{"compound": "TaN", "space_group": "P-6m2", "system": "WC-type structure, in shear on (11-20) along [0001], other stresses relaxed", "method": "r²SCAN", "strain perpendicular to the slip plane at a shear strain of 1.4% [%]": 0.0, "strain perpendicular to the slip plane at a shear strain of 3.5% [%]": 0.1, "strain perpendicular to the slip plane at a shear strain of 7% [%]": 0.4, "strain perpendicular to the slip plane at a shear strain of 10.5% [%]": 0.9, "strain perpendicular to the slip plane at a shear strain of 14% [%]": 1.5}